DFT-r2SCAN run on InGaZnO4 (space group R3m) with 4% Ti substitution on the Zn sublattice (4.9×10²⁰ cm⁻³), crystal with Ga and Zn in separate layers, periodic array of neutral dopants, at the undoped r2SCAN lattice, no spin-orbit coupling (remark: not checked against measurements) finished: free electrons per dopant = 2
TASK on r2SCAN geometries run on R3m InGaZnO4 with 11.1% of the Zn atoms replaced by Sb (1.4×10²¹ cm⁻³), crystal with Ga and Zn in separate layers, periodic array of neutral dopants, at the undoped r2SCAN lattice, site symmetry m, no spin-orbit coupling (remark: not checked against measurements; another form is close in energy, and other methods may prefer it; one dopant per cell can't show mixed charge states) finished: free electrons per dopant = 1